Computed values

MnPt5 [Cmmm] by GGA-PBEsol => atomic volume 14.7 Å^3/atom
SnGeSi [C2/m], biaxially strained by -2.4% in the (100) plane, cell otherwise fixed by GFN1-xTB (tight binding) => softest optical mode frequency at q = 0 (negative if unstable) 38.69 cm-1
ordered Ga0.6Al0.4As0.6P0.4 [Cm], under +1.5% shear between [001] and [010] by evGW0@r²SCAN => calculated band-gap energy 1.95 eV
ordered AlP0.4As0.4Sb0.2 [I-4m2] by r²SCAN => elastic-constant Debye temperature T_D 420.7 K
CrAu5 [Cmmm], on the lattice of WAu5 by GGA-PBEsol => softest optical mode frequency at q = 0 (negative if unstable) 60.32 cm-1
ordered CdSe0.6Te0.4 [R3m], ε_[0001] = -0.75%, uniaxial by bond-order (force field) => softest optical mode frequency at q = 0 (negative if unstable) 30.97 cm-1
BaCdAu2Zn [F222] by SevenNet-l3i5 (machine-learned potential) => shear modulus (VRH average) 10.28 GPa, modulus of elasticity (Hill average) 28.76 GPa, elastic constant C11 53.59 GPa, elastic constant C12 39.16 GPa, elastic constant C13 45.32 GPa, elastic constant C33 70.92 GPa
Ru2CoAl3 [Cmmm] by r²SCAN => volumetric mass density 7.459 g/cm3, nearest-neighbor distance averaged over all atoms 2.517 Å, unit cell dimension a 4.138 Å, unit-cell edge length b 12.41 Å, lattice constant c 2.964 Å, avg. NN distance at the Co site (14 neighbors) 2.699 Å
ceria (CeO2) [Fm-3m], -3% biaxial strain in the (110) plane by r²SCAN => low-frequency dielectric constant 25.5; vs experimental value: unstrained CeO2 (Fm-3m): static permittivity = 26 (bulk)
ordered Ta0.25Nb0.75Mo [Pmmm], ε_[010] = +1.6%, uniaxial by SCAN+rVV10 => D(E) averaged from about 0.2 eV below to about 0.2 eV above E_F 0.589 states/eV per atom, strain energy per atom 2.732 meV atom⁻¹, uniaxial stress σ (positive in tension) 3.165 GPa
YScCu2Ge2 [P3m1] by HSE12s+SOC => D(E) averaged from about 0.2 eV below to about 0.2 eV above E_F 0.127 states/eV per atom
ordered Mg0.5Hg0.5Se [P21/m] by r²SCAN => atomic volume 24.7 Å^3/atom
ZrCr2SiC4 [P3m1] by MACE-MPA-0 (machine-learned potential) => atomic volume 12.0 Å^3/atom
Mn2CoGa [F-43m], +3.6% biaxial strain in the (001) plane by SevenNet-l3i5 (machine-learned potential) => strain energy per atom 6.984 meV atom⁻¹, mean in-plane stress (negative in compression) 2.521 GPa
MoAs2 [P63/mmc] by r²SCAN-L => ΔH_f -0.16 eV atom⁻¹
AgPS [Pnma], external pressure of 3 GPa by WC => D(E) averaged from about 0.4 eV below to about 0.4 eV above E_F 0.071 states/eV per atom
ordered LiSrBr0.5Cl2.5 [P1] by GGA-PBEsol => atomic volume 24.7 Å^3/atom
ScTi2Al4 [I4/mmm] by optB88-vdW => atomic volume 17.5 Å^3/atom
CeZrPd2Sb2 [C2/m], ε_[11-20] = +3%, uniaxial by GGA-PBEsol => ω_max(Γ) of the simulation cell 190.7 cm-1, maximum spin magnetic moment on a single atom 0.718 μB, strain energy per atom 7.393 meV atom⁻¹, uniaxial stress σ (positive in tension) 3.776 GPa
Ge5C [P-3m1] by GGA-PBEsol (remark: without LO-TO splitting) => highest phonon wavenumber at q = 0 (without LO–TO splitting) 615 cm-1
Hf2SnS2Se4 [P3m1], biaxially strained by +3% in the (0001) plane, cell otherwise fixed by HSE06+D3(BJ) => calculated band-gap energy 1.20 eV
ordered Hf0.5Zr0.5SiO4 [I-4], (001) in-plane biaxial strain of +1.2% by PET-OMat-S (machine-learned potential) => strain energy per atom 4.238 meV atom⁻¹, mean in-plane stress (negative in compression) 5.556 GPa
Cu2HgTiS4 [I-42m] by N12 (remark: without LO-TO splitting) => highest phonon wavenumber at q = 0 (without LO–TO splitting) 412 cm-1
Zn5Se2Te3 [I-4m2] by GGA-PBEsol => ΔH_f -0.49 eV atom⁻¹
HfSeH2 [R3m], -1.5% biaxial strain in the (0001) plane by MACE-MPA-0 (machine-learned potential) => strain energy per atom 3.996 meV atom⁻¹, mean in-plane stress (negative in compression) -3.620 GPa
ordered Sr0.75Ca0.25Br2 [I4/mmm], ε_[001] = +3%, uniaxial by HSE => average transverse strain -0.492 %
Cs2Rb3AgO2Te [Pmm2] by r²SCAN+D4 => ω_max(Γ) of the simulation cell 526.6 cm-1, formation energy referenced to the P4/mmm phases of Cs5AgO2Te and Rb5AgO2Te 5.044 meV atom⁻¹
Mo4CuPt3 [Amm2] by r²SCAN => calculated band-gap energy 0.00 eV
ordered Mg0.25Hg0.25Zn0.25Cd0.25Te [Cm] by DFT-LDA => conduction-band effective mass 0.07 m₀
Ag2AsS3 [Imm2], -1.5% biaxial strain in the (100) plane by HSE (remark: doubtful: it relaxed to a cell whose proportions differ from the given one's by over 8%) => softest optical mode frequency at q = 0 (negative if unstable) 40.58 cm-1
Cs2MoCl5 [P4/mmm] by HSE (remark: not the ground state; without LO-TO splitting) => highest phonon wavenumber at q = 0 (without LO–TO splitting) 291 cm-1
Al4N2PSb [Pm], ε_[001] = +0.5%, uniaxial by SevenNet-0 (machine-learned potential) => strain energy per atom 0.118 meV atom⁻¹, uniaxial stress σ (positive in tension) 0.444 GPa